First-principles data

amorphous InGaZnO4 (cooled at 3 K/ps), O atom (bonded to 3 In and 1 Zn; 3.32 Å from the defect) at an O vacancy (charge 0; the missing O was bonded to 2 In and 1 Zn; nearest metals In at 1.8 Å, In at 1.9 Å, Zn at 2.0 Å, Ga at 3.0 Å and Zn at 3.4 Å); r2SCAN (remark: such values missed their lab check; a learned potential made the glass); ¹⁷O quadrupolar coupling constant C_Q -2.67 MHz; asymmetry parameter of the nuclear quadrupole interaction 0.32